C (Fd-3m, #227), barium on a lattice site, q = +2, spin state 2S = 2 | HSE06 (remark: from a small supercell, whose images affect the defect strongly; one k-point may split these falsely by several percent) | on-site spring constant k_min of barium in the most compliant direction: 27.7 eV/Å² | Ba self-force constant in the principal direction of intermediate stiffness: 30.9 eV/Å² | on-site force constant of Ba along the stiffest direction: 33.3 eV/Å²